crystal	symmetry	system	method	remark	300 K emission peak width (FWHM) for capture of a VBM hole by the +3 charge state [eV]
lithium tantalate	Pnma	tantalum-on-lithium antisite defect	r2SCAN with HSE06 band edges	further charges may be stable	0.59